Task: estimate the HSEsol result for 4H(a)-TaSe2.
Answer: average DOS within approximately ±0.4 eV of the Fermi level 0.549 states/eV per atom

Task: estimate the BEEF-vdW result for Hf2Zr4GaSb2 [Amm2, #38].
Answer: average DOS within approximately ±0.4 eV of the Fermi level 0.458 states/eV per atom and ΔE_mix vs. P-62m Hf6GaSb2 and P-62m Zr6GaSb2 -27.56 meV/atom

Task: estimate the MS0 result for ScRh3B4 [P63/m].
Answer: average DOS within approximately ±0.4 eV of the Fermi level 0.173 states/eV per atom

Task: estimate the TM result for a Va_Sc[0] center (12-fold site) in Y2Sc2O [P4/mmm, #123] (30-atom supercell).
Answer: average DOS within approximately ±0.4 eV of the Fermi level 1.171 states/eV per atom

Q: What does PBEsol give for a Ge_Al center (site 2 of 2) in AgCu15Al4 [P4/mmm, #123] (with 12.5% germanium)?
A: The average DOS within approximately ±0.4 eV of the Fermi level is 0.284 states/eV per atom.

Q: What does r2SCAN+D3(BJ)-ATM give for an Au_Zn center (12-fold site) in Zr3Zn3N [Fd-3m, #227] (substituted fraction x = 1/12)?
A: The average DOS within approximately ±0.4 eV of the Fermi level is 0.602 states/eV per atom.

Task: estimate the HISS result for V6IrGa [Pm-3, #200].
Answer: average DOS within approximately ±0.4 eV of the Fermi level 0.597 states/eV per atom

Q: What does r2SCAN give for an Ag_Mg center in MgV2O4 [Imma, #74] (substituted fraction x = 1/4)?
A: The average DOS within approximately ±0.4 eV of the Fermi level is 0.379 states/eV per atom, the spin polarization near the Fermi level is 100 %, the total magnetic moment per cell is 15 μB and the maximum atom-resolved spin moment is 1.809 μB.